Simulation summary

formula; space group; system; theory; result
orthorhombic Al3AsP2; No. 36; -; GFN1-xTB (tight binding); volume per atom 21.4 Å³/atom
TlAs; F-43m; (110) surface, 6.7 Å film; r2SCAN; IP 4.87 eV